Calculated properties

amorphous InGaZnO4 with a low mass density of 4.75 g cm⁻³, Zn atom (bonded to 4 O at 1.89 to 2.03 Å), undefected host, quenched structure no. 2 by r2SCAN with semicore states (remark: such values missed their lab check; a learned potential made the glass; the sign means little, as η is near 1) => quadrupole coupling C_Q of ⁶⁷Zn -19.7 MHz